First-principles data

With r2SCAN on r2SCAN+rVV10 geometries, we obtain for a surface Ir atom (bonded to H and 9 Ir, and to Si of the adsorbate; 0.2 Å above the adsorbate-free surface's top heavy atom) beside reacted SiH2I2 (split into SiH (on Ir), H (on Ir) and 2 × I (on Ir)) on adsorbate-free Ir(111) (coverage 0.98 per nm²) (remark: other products may be lower) a Bader charge of Ir (ground state) of -0.33 e and a Bader charge of Ir (with the core hole, counting its charge) of -0.45 e.